1. BaSr3Zn [C2/m]: r2SCAN meta-GGA modulus of the zinc nuclear quadrupole coupling e²Qq/h 7.68 MHz, highest pure quadrupole resonance frequency of zinc 2.19 MHz
2. monoclinic yttrium niobate, antisite Y on the Nb sublattice, in the growth limit that most favours this defect: r²SCAN with HSE06 band edges (remark: further charges may be stable) defect formation energy at the valence band maximum (q = -1) 4.48 eV, defect formation energy at the valence band maximum (q = -2) 5.89 eV
3. rhombohedral perovskite LAO, N dopant on an O site neighboring a vacant O site: HSE06 hybrid DFT acceptor ionization energy (0/-1) 4.10 eV, (0/-1) acceptor level below the conduction band 1.36 eV
4. BaNiRuAs2 [I-4m2]: r²SCAN+SOC mL(Ni) with spins along the c direction 0.008 Bohr magnetons, mL(Ru) with spins along the c direction -0.019 Bohr magnetons
5. As2SeS2 [P21/c]: r²SCAN+SOC (remark: The undoped crystal's own electrons and holes change the coefficient by 10 μV/K or more up to 10¹⁸ per cm³ at 900 K, and the second set's often at heavier doping and lower temperature too. Those values hang on the gap, and on giving electrons and holes the same relaxation time. r2SCAN usually makes a gap too narrow. HSE06 gives these bands a gap of 1.80 eV) thermopower S at 900 K (undoped, direction of second-highest electrical conductivity) -45 μV/K, Seebeck coefficient S of the undoped material at 600 K along the principal axis of lowest conductivity 67 μV/K, Seebeck coefficient S of the undoped material at 900 K along the principal axis of lowest conductivity 22 μV/K
6. alpha-PbO2-type tin dioxide, positive charge carriers (holes): HSE06+SOC Seebeck coefficient at 900 K and a carrier concentration of 1e+18 cm⁻³ 927 μV/K, Seebeck coefficient at 900 K and a carrier concentration of 1e+19 cm⁻³ 729 μV/K, Seebeck coefficient at 900 K and a carrier concentration of 1e+20 cm⁻³ 530 μV/K, Seebeck coefficient at 900 K and a carrier concentration of 1e+21 cm⁻³ 331 μV/K
7. HfVTe4 [P2/m]: r²SCAN+SOC Hf orbital moment for magnetization along [1 0 0.35] -0.005 Bohr magnetons, V orbital moment for magnetization along [1 0 0.35] -0.010 Bohr magnetons, Hf orbital moment for magnetization along the b axis 0.009 Bohr magnetons, V orbital moment for magnetization along the b axis 0.006 Bohr magnetons
8. BiTeBr on In2Se3-tet: r²SCAN+rVV10 with HSE06 band edges (remark: unreliable, as it has next to no gap) ΔEc (BiTeBr relative to In2Se3-tet) -1.686 eV
9. Zr4Fe3Rh [Pmmm]: r²SCAN+SOC magnetocrystalline anisotropy constant 0.068 MJ/m³, anisotropy energy E_ani 0.019 meV per magnetic atom
10. KCdSb [P4/nmm], Mn dopant on a Cd site, in the growth limit that most favours this defect: r²SCAN+rVV10 with HSE06 band edges defect formation energy at the valence band maximum (q = +1) 0.63 eV, defect formation energy at the valence band maximum (q = 0) 0.16 eV
11. C30H28N2O4S4 [P-1]: r²SCAN+rVV10 shifted to the HSE06 gap coefficient of direct absorption for 589 nm light 21 per μm
12. ordered CdSnSb1.5As0.5 [C2]: r²SCAN+rVV10 rms displacement u_rms of Cd along [100] at T = 298 K 0.150 angstrom, root-mean-square displacement of cadmium atoms along b at 298 K 0.147 angstrom, r.m.s. amplitude of thermal vibration of Cd along the c-axis at T = 298 K 0.148 angstrom, rms displacement u_rms of Sn along [100] at T = 298 K 0.114 angstrom, root-mean-square displacement of tin atoms along b at 298 K 0.119 angstrom, r.m.s. amplitude of thermal vibration of Sn along the c-axis at T = 298 K 0.120 angstrom
13. ordered Cs0.5Rb0.5AuHg [P-3m1]: r2SCAN meta-GGA gold electric field gradient (Vzz) 17.6 ×10²¹ V/m², EFG asymmetry parameter η at the Au site 0.00, modulus of the gold nuclear quadrupole coupling e²Qq/h 233 MHz, highest pure quadrupole resonance frequency of gold 116 MHz, mercury electric field gradient (Vzz) 32.9 ×10²¹ V/m², EFG asymmetry parameter η at the Hg site 0.00
14. CoCrV4O12 [P1]: r²SCAN+U one-dimensional r.m.s. amplitude of vibration of cobalt atoms at 0 K 0.045 angstrom, one-dimensional r.m.s. amplitude of vibration of chromium atoms at 0 K 0.040 angstrom, one-dimensional r.m.s. amplitude of vibration of vanadium atoms at 0 K 0.042 angstrom, one-dimensional r.m.s. amplitude of vibration of oxygen atoms at 0 K 0.064 angstrom
15. LaPdAuSn2 [P21/m]: r2SCAN meta-GGA gold electric field gradient (Vzz) -12.5 ×10²¹ V/m², EFG asymmetry parameter η at the Au site 0.08, modulus of the gold nuclear quadrupole coupling e²Qq/h 166 MHz, highest pure quadrupole resonance frequency of gold 83.0 MHz
16. SrPt3ZnB [P6/mmm]: r2SCAN meta-GGA platinum electric field gradient (Vzz) 15.2 ×10²¹ V/m², EFG asymmetry parameter η at the Pt site 0.54
17. SnTe0.1S0.9 [Pnma], disordered solid solution: HSE06 hybrid DFT calculated bowing parameter b of the energy gap 0.32 eV
18. Ba4CoOs2O12 [R-3m], 189Os Mössbauer spectrum: r2SCAN meta-GGA quadrupolar coupling constant at the Os nucleus -5.51 mm/s, osmium electric field gradient (Vzz) -7.74 ×10²¹ V/m², EFG asymmetry parameter η at the Os site 0.00
19. Ca4GeN4 [P21/c], interstitial N: r²SCAN with HSE06 band edges (remark: further charges may be stable) (+3/+2) triple donor level above the valence band 0.03 eV, (+3/+2) triple donor level below the conduction band 2.43 eV, (+2/+1) double donor level above the valence band 0.51 eV
20. YbRh3C [Pm-3m]: r2SCAN meta-GGA Yb 5d PDOS at EF (states/eV/Yb atom) 0.054, Yb 4f PDOS at EF (states/eV/Yb atom) 4.29, Rh 4d PDOS at EF (states/eV/Rh atom) 0.91, C 2p PDOS at EF (states/eV/C atom) 0.028
21. Ce2NHCl2 [Ibam]: r2SCAN meta-GGA 1s orbital population per H atom (occupied states) 1.2, hydrogen 1s band centre (filled states only, valence band top at zero) -4.22 eV, 3p orbital population per Cl atom (occupied states) 5.4, chlorine 3p band centre (filled states only, valence band top at zero) -5.51 eV
22. sodium lanthanum sulfate (NaLa(SO4)2) [P-1], electrons in the conduction band: HSE06+SOC (remark: The electrons are so heavy that they may hop rather than move in bands, which the calculation assumes) Seebeck coefficient at 300 K and a carrier concentration of 1e+21 cm⁻³ -166 μV/K
23. Li4TiOsO6 [C2]: r2SCAN meta-GGA osmium electric field gradient (Vzz) 3.28 ×10²¹ V/m², EFG asymmetry parameter η at the Os site 0.84
24. Ti3CrIr2 [P4/mmm]: r2SCAN meta-GGA modulus of the iridium nuclear quadrupole coupling e²Qq/h 254 MHz, highest pure quadrupole resonance frequency of iridium 127 MHz